{"compound": "the reaction H2O* → OH* + H* on Ir(111) precovered with 2.9 PF3 per nm²", "system": "1.03 nm² cell", "method": "rev-vdW-DF2", "remark": "not checked against measurements", "reaction energy with each species adsorbed separately [eV]": 0.28}